DFT results

r²SCAN run on amorphous InGaZnO4, O atom (bonded to 1 Ga and 2 Zn; 3.34 Å from the defect) at an O vacancy (charge +2; the missing O was bonded to 1 Ga and 2 Zn; nearest metals Zn at 2.3 Å, Zn at 3.0 Å, Ga at 3.4 Å, Zn at 3.5 Å and Ga at 3.6 Å) (remark: not checked against measurements; a learned potential made the glass; includes a lasting rearrangement of the glass; without the cell's charged background, about 0.2 eV higher per unit of positive charge; with the core hole its sign may differ) finished: O 1s binding energy shift in the initial-state approximation, relative to the O mean in the pristine film = -0.26 eV, initial-state contribution to the O 1s binding energy shift, referenced to the same atom with no defect present = -0.28 eV
HSE06-D3(BJ)//r²SCAN+rVV10 run on amorphous SiO2 with 4.1 OH per nm², Hf(NO3)4 adsorbed, 1.45 nm² cell (remark: not checked against measurements; one patch of a glass that a learned potential made; the slab has a lower form) finished: molecular adsorption energy, E(surface + molecule) − E(surface) − E(molecule) = -1.44 eV